## a free-standing (110) film of 8 cation layers cut from monoclinic (P21/c) ZrO2, with 3 × (O replaced by 2 F) on each face per 39 Å² cell
r2SCAN+rVV10 results
remark: not checked against measurements
effective coordination number in cation layer 1 (counted from the surface, mean of both faces): 5.5
effective coordination number in cation layer 2 (counted from the surface, mean of both faces): 7.4
effective coordination number in cation layer 3 (counted from the surface, mean of both faces): 6.7
effective coordination number in cation layer 4 (counted from the surface, mean of both faces): 6.7

## freestanding HfO₂ membrane with (100) faces and 4 cation layers, derived from the cubic Fm-3m polymorph, clean surface
r2SCAN+rVV10 results
remark: not checked against measurements; the film left that phase as it relaxed, and what it became depends on the search
effective coordination number in cation layer 1 (counted from the surface, mean of both faces): 4.8
effective coordination number in cation layer 2 (counted from the surface, mean of both faces): 6.1